First-principles data

isolated Ru atom on Cl–Si(111) with one Cl bonded to every outermost Si atom | r²SCAN+rVV10 (remark: the adatom is metastable, as it's lower once it enters or rearranges the surface; it lies within the top layers, so is no ordinary adatom; may depend on the cell and k-mesh) | distance to the nearest Si atom (at its lowest site) 2.32 Å | height above the clean surface's outermost atom (at its lowest site) -1.97 Å | Bader charge (at its lowest site) -0.85 e | magnitude of its Hirshfeld spin moment (at its lowest site) 0.12 μB
a single Ir adatom at an A step (with a square microfacet), with Si in every second site of its edge, of Ir(111) | r²SCAN+rVV10 (remark: the added element's arrangement is assumed) | distance to the nearest Si atom (at the step's foot) 2.35 Å | Bader charge (at the step's foot) -0.48 e | magnitude of its Hirshfeld spin moment (at the step's foot) 0.00 μB